Simulation summary

La$_2$MgO$_6$Pd (R$\bar{3}$), start: r²SCAN
functional: G₀W₀@r²SCAN
lowest direct QP gap from one-shot GW starting from r2SCAN: 3.67 eV
E$_g$,dir − E$_g$ (G0W0 on r2SCAN): 0.00 eV

LaMoN$_3$ (R3c)
functional: r2SCAN
ΔH$_f$: -1.1 eV/atom

Na2AgBiO4 (P2/m)
functional: r2SCAN
theoretical density: 6.27 g cm⁻³
energy above the lowest-energy combination of other phases: 26 meV atom⁻¹
atomization energy per atom: 3.50 eV/atom

B9O13Cl (C2)
functional: r²SCAN+rVV10
ΔH$_f$: -2.5 eV/atom

Co$_5$H$_3$ (C2/m)
functional: r2SCAN
ΔH$_f$: 0.1 eV/atom

BC$_3$Ca$_2$N$_3$ (R3m)
functional: r2SCAN
calculated minimum direct band gap: 1.32 eV

Co$_4$P$_3$Y (P4/mmm)
functional: PBE
cell volume per atom: 13 Å3/atom

InRbSe$_6$Sn$_2$ (Cmcm)
functional: r²SCAN+rVV10
theoretical density: 4.61 g cm⁻³
energy above the lowest-energy combination of other phases: 11 meV atom⁻¹
atomization energy per atom: 3.36 eV/atom
lab value: InRbSe6Sn2 (trigonal): density = 4.832 g/cm³ (single crystal, calculated from X-ray cell)

F$_8$Li$_6$Mn$_3$O$_2$ (P$\bar{4}$m2)
functional: r²SCAN+U
ΔH$_f$: -2.8 eV/atom

orthorhombic Bi$_2$O$_5$Si (Cmc2$_1$)
functional: HSE06
calculated band gap: 4.0 eV

F$_6$MnTh (Cmmm)
functional: HSE06
calculated band gap: 7.2 eV

FeMn$_4$Pt$_5$ (P4/mmm)
functional: r2SCAN
maximum local moment m$_{max}$: 4.04 μB
μ$_{0M}$: 0.00 T
abs((N_↑ − N_↓)/(N_↑ + N_↓)) at E$_F$: 0.0 %
energy advantage of parallel spin alignment over the best alternative arrangement: -172 meV per magnetic atom